Calculations on CaSrO4 in No. 5 with WC yield a formation energy from the elements of -2.2 eV per atom.

Calculations on Al3V2 in No. 12 (-2% [001] uniaxial strain) with PET-OMAD-S (machine-learned potential) yield an E_strained − E_unstrained of 2.684 meV atom⁻¹ and a uniaxial normal stress (compression negative) of -3.001 GPa.